Simulation summary

compound, system, method, remark, Maxwellian electron-impact ionization rate coefficient at Te = 2 eV [m³/s], Maxwellian electron-impact ionization rate coefficient at Te = 3 eV [m³/s], Maxwellian electron-impact ionization rate coefficient at Te = 5 eV [m³/s], Maxwellian electron-impact ionization rate coefficient at Te = 10 eV [m³/s]
gaseous BH2(OEt), name: ethoxyborane, binary-encounter-Bethe (BEB) theory on G0W0 levels//ωB97X-D3(BJ), not checked against measurements, 1.1e-16, 1.2e-15, 9.8e-15, 6e-14
gaseous YCl2(NCO), name: dichloro(isocyanato)yttrium, binary-encounter-Bethe (BEB) theory on G0W0 levels//ωB97X-D3(BJ), not checked against measurements, 2.9e-16, 2.8e-15, 2e-14, 1.1e-13
gaseous GeCl3Br, name: bromotrichlorogermane, binary-encounter-Bethe (BEB) theory on G0W0 levels//ωB97X-D3(BJ), not checked against measurements, 2.8e-16, 2.9e-15, 2.2e-14, 1.2e-13
gaseous SiF(OEt), name: ethoxofluorosilicon, binary-encounter-Bethe (BEB) theory on G0W0 levels//ωB97X-D3(BJ), not checked against measurements, 1.9e-16, 1.7e-15, 1.2e-14, 7e-14